Computed values

- SnInCu in F-43m, No. 216, (110) slab, d_slab = 8.9 Å: PBEsol (remark: doubtful) electron work function 4.32 eV
- RhCuSiS4 in Imma, No. 74, point defect Pb(Rh), 1 of 4 replaced: LDA (remark: doubtful: it includes the strain energy of another functional's geometry) ΔE_sub 2.91 eV
- VCu2 in I4/mmm, (100) surface, 8.8 Å film: PBEsol γ_surf 2.36 J m⁻²
- Pd12W2V in I4/m, No. 87: BEEF-vdW atomic volume 15.3 Å³/atom
- B11 AuTi in P4/nmm, No. 129, point defect Na(Ti), x_Na = 25%: MS-B86bl D(E) averaged from about 0.4 eV below to about 0.4 eV above E_F 1.024 states/eV per atom
- Ti3Rh in Cmcm, Zr substituting for Ti (site 1 of 2), 1 in 24: r2SCAN D(E) averaged from about 0.4 eV below to about 0.4 eV above E_F 0.934 states/eV per atom
- Ti2NbSb in P4/mmm: MACE-MPA-0 (machine-learned potential) G_H 51.67 GPa, isotropic Young's modulus in the Voigt–Reuss–Hill (VRH) scheme 137.6 GPa, c11 186.8 GPa, c12 122.6 GPa, c13 94.42 GPa, c33 232.9 GPa
- IrBaSbO6 in P312, No. 149, (11-20) slab, d_slab = 10.6 Å: r2SCAN magnetization M 0.11 μB/atom
- MnRh3Pt in P21/m, (010) surface, 3.8 Å film: PBEsol (remark: not the ground state) D(E) averaged from about 0.2 eV below to about 0.2 eV above E_F 1.627 states/eV per atom, spin polarization ratio near the Fermi energy 9.37 %, largest single-site spin moment (m_max) 3.788 μB
- ordered Ga0.4Al0.6As0.2Sb0.8 in Cm, No. 8, (010) slab, d_slab = 8.6 Å: r2SCAN IP 5.07 eV
- cubic perovskite MoBaO3 in Pm-3m, No. 221: optB88-vdW D(E) averaged from about 0.4 eV below to about 0.4 eV above E_F 0.432 states/eV per atom
- SnAg3Mg4 in R-3m, No. 166, (11-20) slab, d_slab = 9.5 Å: HSE06 electron work function 4.02 eV
- Nb3Au in Pm-3n, Mo substituting for Au, 1 in 8: r2SCAN+rVV10 D(E) averaged from about 0.4 eV below to about 0.4 eV above E_F 1.031 states/eV per atom
- Al2NbTi3C2 in P3m1, No. 156, point defect Hf(Nb), 1 of 4 replaced: PBEsol ΔE_sub 0.09 eV
- SnNi2Y2 in Immm, No. 71, (010) slab, d_slab = 11.1 Å: r2SCAN γ_surf 1.27 J m⁻²
- Bi2La3Se in P-3m1, No. 164, (10-10) slab, d_slab = 11.7 Å: HSE03 D(E) averaged from about 0.2 eV below to about 0.2 eV above E_F 0.565 states/eV per atom
- ordered MgGa2Sn0.5Ge0.5N4 in Amm2, No. 38: PBEsol atomic volume 12.1 Å³/atom
- Ni3SrSi2 in P63/mmc, No. 194, neutral point defect Ni(Si), 36 atoms per supercell, pure elements as reference: HSE06 (remark: doubtful: it includes the strain energy of another functional's geometry) energy of formation 2.35 eV
- BiY6O12 in R-3, No. 148: HSE06 (remark: doubtful: a reported test of magnetic order or of stability may not show what is said of it) D(E) averaged from about 0.4 eV below to about 0.4 eV above E_F 0.468 states/eV per atom
- HfZrTiPdNi3As4 in P1, neutral Ni vacancy (4-fold site), 33-atom cell, from the pure elements: r2SCAN+rVV10 energy of formation 1.10 eV
- ScGe3 in Cmcm, No. 63: LDA D(E) averaged from about 0.2 eV below to about 0.2 eV above E_F 0.349 states/eV per atom
- IrGe2 in Fm-3m, No. 225, point defect Ga(Ge), 1 of 16 replaced: BLYP (remark: doubtful: it includes the strain energy of another functional's geometry) ΔE_sub -0.43 eV
- Sr4Pt2Au in R-3m, Ga substituting for Pt, 12.5% Ga: r2SCAN D(E) averaged from about 0.4 eV below to about 0.4 eV above E_F 0.547 states/eV per atom
- Sn6Pd4La in I-42m, No. 121, (001) slab, d_slab = 10.0 Å: PBEsol computed VBM–CBM gap 0.00 eV
- AuNiPd2 in R-3m, No. 166: EAM (force field) bulk elastic modulus 171 GPa
- PtCuAl6 in Pmmm, neutral Al vacancy (site 2 of 3), 32-atom cell, from the pure elements: HSE06 (remark: doubtful: it includes the strain energy of another functional's geometry) energy of formation 1.13 eV
- VFeO4 in Imma, No. 74, neutral point defect Vac(Fe), 24 atoms per supercell, pure elements as reference: PBEsol (remark: doubtful) energy of formation 3.62 eV
- CoFe14Mn in Cmmm, No. 65, neutral point defect V(Fe) (site 2 of 6), 32 atoms per supercell, pure elements as reference: N12 (remark: doubtful: it includes the strain energy of another functional's geometry) energy of formation 2.33 eV
- In5P3Sb2 in Imm2: r2SCAN+rVV10 (remark: doubtful: it includes the strain energy of another functional's geometry) ΔH_f -0.26 eV per atom
- SnPbSSe in Pm, No. 6, sheet, 1L: r2SCAN+rVV10 ΔH_f -0.52 eV per atom
- NbAlC2 in R-3m, No. 166: HSE06 computed VBM–CBM gap 0.00 eV
- V3PN in Cmcm: r2SCAN cell length a 3.099 Å, unit-cell parameter b 9.653 Å, unit-cell edge length c 7.338 Å, mass density 5.986 g cm⁻³, mean NN distance 2.068 Å, shortest interatomic distance 1.942 Å